First-principles data

## PdPtCu2 [Fm-3m]
r²SCAN results
G: 42 GPa
Young's modulus: 118 GPa

## Sr2PtPI [R3m]
r2SCAN+rVV10 results
G: 27 GPa
Young's modulus: 67 GPa

## PtGa2 [Pnma]
r²SCAN results
G: 22 GPa
Young's modulus: 62 GPa

## BaCu2Ni2F12 [Pn-3]
r2SCAN+U results
G: 50 GPa
Young's modulus: 113 GPa

## NiScO3 [Cmcm]
r2SCAN+U results
G: 77 GPa
Young's modulus: 204 GPa

## PO2 [Pnma]
r2SCAN+rVV10 results
G: 38 GPa
Young's modulus: 90 GPa

## Zr3N [Im-3]
r²SCAN results
G: 38 GPa
Young's modulus: 104 GPa

## AlSnF7 [P3121]
r²SCAN results
G: 31 GPa
Young's modulus: 73 GPa

## VCo3Pd2 [P-62m]
r²SCAN results
G: 73 GPa
Young's modulus: 192 GPa

## V11MnGa6N6 [P31m]
r²SCAN results
G: 113 GPa
Young's modulus: 272 GPa

## Y2Mn3Ni [P63/mmc]
r²SCAN results
G: 37 GPa
Young's modulus: 93 GPa

## WReC2 [P63/mmc]
r²SCAN results
G: 315 GPa
Young's modulus: 754 GPa

## ScNi5 [P63mc]
r²SCAN results
G: 73 GPa
Young's modulus: 192 GPa

## Be7BO7N [P3m1]
r²SCAN results
G: 185 GPa
Young's modulus: 443 GPa

## cobalt monosilicide [Pnma]
r²SCAN results
G: 135 GPa
Young's modulus: 329 GPa

## TiNb4Te2S6 [P63/mmc]
GGA-PBEsol results
G: 69 GPa
Young's modulus: 167 GPa